Computed values

Formula & Symmetry & Case & Method & Remark & Result & observed \\
\hline
Zr3C2O(010) & C2/m, No. 12 & slab thickness = 9.8 Å & PBEsol & - & work function 2.85 eV & - \\
Tl2ZnSiTe4(100) & I-42m, No. 121 & slab thickness = 8.3 Å & LDA & doubtful: it includes the strain energy of another functional's geometry & surface energy 0.26 J/m² & - \\
CaLaZn & I4mm & - & SevenNet-l3i5 (machine-learned potential) & - & volume 30.9 Å³ per atom & - \\
Ti5VIr6 & Immm & (001) surface, 6.1 Å film & vdW-DF-cx & doubtful: it includes the strain energy of another functional's geometry & surface energy 3.17 J/m² & - \\
W5Al & C2/m, No. 12 & - & EAM (force field) & - & volume 16.2 Å³ per atom & - \\
geikielite (MgTiO3) & R-3, No. 148 & Pb replacing Mg, substitution level 1/8 & PBEsol & - & calculated widest gap near the Fermi level 2.188 eV; calculated gap between filled and empty levels 2.188 eV & undoped MgTiO3 (geikielite, R-3): band gap = 3.7 eV \\
Hf3RhS6(11-20) & R-3, No. 148 & slab thickness = 12.1 Å & HSE03 & - & calculated band gap 0.00 eV & - \\
TaRu5(10-10) & P-62m, No. 189 & slab thickness = 12.3 Å & PBEsol & - & density of states within about 0.2 eV of the Fermi level 1.125 states/eV per atom & - \\
Ag2Cu5 & R-3m & (11-20) surface, 5.3 Å film & r2SCAN & - & work function 4.28 eV & - \\
GaB2P3 & Cm, No. 8 & - & HSEsol & - & calculated widest gap near the Fermi level 0.837 eV; calculated gap between filled and empty levels 0.837 eV & - \\
ordered GaP0.2As0.4Sb0.4(010) & Cm, No. 8 & slab thickness = 8.2 Å & PBEsol+D3(BJ) & - & ionization energy 4.81 eV & - \\
La2YLuO6 & P21/c, No. 14 & neutral La-on-Y antisite defect, 40-atom supercell, elemental reference states & PBEsol & - & formation energy 1.21 eV & - \\